DFT results

MACE-MPA-0 (machine-learned potential) run on IrSr2Zn [R3m] finished: E_f = -0.32 eV per atom
MS2 run on B2GaNSb2 [P3m1] (remark: doubtful: it includes the strain energy of another functional's geometry) finished: E_f = 0.19 eV per atom
BEEF-vdW run on TaW3 [Cmcm] finished: E_f = -0.08 eV per atom
r²SCAN+rVV10 run on MoS3 [P4/ncc] (remark: doubtful: it includes the strain energy of another functional's geometry) finished: E_f = -0.50 eV per atom; vs experiment: MoS3 (phase not stated): formation enthalpy = -257.2 kJ/mol (298 K)
BEEF-vdW run on Cu2PdSc2 [I4/mmm] finished: E_f = -0.49 eV per atom
r2SCAN run on In3Rh2 [P-3m1] finished: E_f = -0.46 eV per atom
r²SCAN+D3(BJ)-ATM run on AgK5O2Po [P4/mmm] finished: E_f = -1.13 eV per atom
r²SCAN+D3(BJ)+SOC run on ordered RbGaSe0.5Te1.5 [C2] finished: E_f = -0.87 eV per atom
r²SCAN+SOC run on cubic Laves phase MgZn2 finished: E_f = -0.15 eV per atom; vs experiment: MgZn2 (MgZn2 type (C14), P63/mmc): formation enthalpy = -32.7 kJ/mol, or -0.113 eV/atom (298 K)
PBEsol run on Ni2Al3 [I4/mmm] finished: E_f = -0.52 eV per atom; vs experiment: Ni2Al3 (δ, P-3m1): formation enthalpy = -282.6 kJ/mol
r2SCAN run on AlNiPtTi [F-43m] finished: E_f = -0.84 eV per atom
LDA run on Sr2MgZnN [P4/mmm] finished: E_f = -0.54 eV per atom